{"compound": "cubic Y4PSe3", "space_group": "Pm-3m, No. 221", "method": "r2SCAN meta-GGA", "density of states within about 0.2 eV of the Fermi level [states/eV per atom]": 0.381}
{"compound": "Hf4CN3", "space_group": "I4/mmm", "system": "at 12 GPa", "method": "GGA-PBEsol", "density of states within about 0.2 eV of the Fermi level [states/eV per atom]": 0.249}
{"compound": "rhombohedral NbTiCN", "space_group": "R3m, No. 160", "method": "GGA-PBE", "density of states within about 0.2 eV of the Fermi level [states/eV per atom]": 0.353, "mean Fermi velocity [10⁵ m/s]": 6.144}
{"compound": "TiTaRu2", "space_group": "Fm-3m", "system": "at 3 GPa", "method": "r2SCAN meta-GGA", "remark": "doubtful", "density of states within about 0.2 eV of the Fermi level [states/eV per atom]": 0.745}
{"compound": "cubic Ga3BIn", "space_group": "Pm-3m, No. 221", "method": "WC", "density of states within about 0.2 eV of the Fermi level [states/eV per atom]": 0.486}
{"compound": "tetragonal SnInCu", "space_group": "I4mm, No. 107", "system": "under 3 GPa pressure", "method": "GGA-PBE", "remark": "doubtful", "density of states within about 0.2 eV of the Fermi level [states/eV per atom]": 0.465, "mean Fermi velocity [10⁵ m/s]": 10.04}
{"compound": "Nb", "space_group": "Im-3m", "method": "GGA-PBE", "density of states within about 0.2 eV of the Fermi level [states/eV per atom]": 1.454, "mean Fermi velocity [10⁵ m/s]": 5.812}
{"compound": "ReMoS4", "system": "nanosheet, under an in-plane biaxial strain of +6%", "method": "r2SCAN meta-GGA", "density of states within about 0.2 eV of the Fermi level [states/eV per atom]": 0.558, "energy relative to the unstrained cell [meV/atom]": 62.65, "mean in-plane stress, positive in tension [N/m]": 6.100}
{"compound": "TiSnTe4", "space_group": "P2/m", "system": "+1% uniaxial strain along [010]", "method": "r²SCAN+D3(BJ)-ATM", "density of states within about 0.2 eV of the Fermi level [states/eV per atom]": 0.384, "energy relative to the unstrained cell [meV/atom]": 0.719, "uniaxial stress, positive in tension [GPa]": 0.677}
{"compound": "monoclinic RuZrBa2O6", "space_group": "C2/m, No. 12", "system": "with the lattice vectors of Sr2ZrRuO6", "method": "GGA-PBE", "density of states within about 0.2 eV of the Fermi level [states/eV per atom]": 0.253, "spin polarisation near the Fermi level [%]": -95.26, "largest spin moment on one atom [μB]": 1.379}
{"compound": "hexagonal Sn2V", "space_group": "P6422, No. 181", "system": "uniaxial strain ∥ [0001]: +2.4%", "method": "PW91", "density of states within about 0.2 eV of the Fermi level [states/eV per atom]": 0.678, "spin polarisation near the Fermi level [%]": 27.73, "largest spin moment on one atom [μB]": 0.685}
{"compound": "rhombohedral GeGa2Te4", "space_group": "R-3m, No. 166", "method": "rev-vdW-DF2", "density of states within about 0.2 eV of the Fermi level [states/eV per atom]": 0.417}
{"compound": "orthorhombic MoWTiSi6", "space_group": "Fmm2, No. 42", "method": "WC", "density of states within about 0.2 eV of the Fermi level [states/eV per atom]": 0.323}
{"compound": "Li2ScTa", "space_group": "Pmm2", "method": "GGA-PBE", "remark": "doubtful: the average over energy may be far from the value at the Fermi level itself, and can even change the other way", "density of states within about 0.2 eV of the Fermi level [states/eV per atom]": 0.740}
{"compound": "orthorhombic NiAg2GeO4", "space_group": "Pmm2, No. 25", "system": "(001) plane strained biaxially by -2%", "method": "GGA-PBEsol", "density of states within about 0.2 eV of the Fermi level [states/eV per atom]": 0.307, "spin polarisation near the Fermi level [%]": 24.42, "largest spin moment on one atom [μB]": 0.478, "energy relative to the unstrained cell [meV/atom]": 7.983, "mean in-plane stress, positive in tension [GPa]": -5.477}
{"compound": "monoclinic Pt3PdSiGe3", "space_group": "Pm, No. 6", "method": "GGA-PBE", "density of states within about 0.2 eV of the Fermi level [states/eV per atom]": 0.244}
{"compound": "cubic PtMg2Li", "space_group": "Fm-3m, No. 225", "method": "DFT-LDA", "density of states within about 0.2 eV of the Fermi level [states/eV per atom]": 0.350, "mean Fermi velocity [10⁵ m/s]": 8.411}
{"compound": "half-Heusler BiPtDy", "system": "(001) plane strained biaxially by +1.2%", "method": "GGA-PBEsol", "density of states within about 0.2 eV of the Fermi level [states/eV per atom]": 2.876, "mean Fermi velocity [10⁵ m/s]": 0.524, "spin polarisation near the Fermi level [%]": -93.14, "largest spin moment on one atom [μB]": 4.694, "energy relative to the unstrained cell [meV/atom]": -1.750, "mean in-plane stress, positive in tension [GPa]": 1.685}
{"compound": "rhombohedral PbSi3CGe3", "space_group": "R3m, No. 160", "method": "GGA-PBEsol", "density of states within about 0.2 eV of the Fermi level [states/eV per atom]": 0.211}
{"compound": "monoclinic Pd3Co5", "space_group": "Pm, No. 6", "method": "r2SCAN meta-GGA", "density of states within about 0.2 eV of the Fermi level [states/eV per atom]": 0.696, "spin polarisation near the Fermi level [%]": -60.91, "largest spin moment on one atom [μB]": 2.020}
{"compound": "Ge", "space_group": "P63/mmc", "method": "AM05", "density of states within about 0.2 eV of the Fermi level [states/eV per atom]": 0.454}
{"compound": "V2NbN3", "space_group": "P-6", "system": "+2.25% biaxial strain in the (0001) plane", "method": "GGA-PBEsol", "density of states within about 0.2 eV of the Fermi level [states/eV per atom]": 0.267, "energy relative to the unstrained cell [meV/atom]": 20.52, "mean in-plane stress, positive in tension [GPa]": 14.59}
{"compound": "trigonal Al3CuNi", "space_group": "P3m1, No. 156", "method": "GGA-PBE", "density of states within about 0.2 eV of the Fermi level [states/eV per atom]": 0.203}
{"compound": "SnGe9", "space_group": "Imm2", "system": "at 2 GPa", "method": "GGA-PBEsol", "remark": "doubtful", "density of states within about 0.2 eV of the Fermi level [states/eV per atom]": 0.022}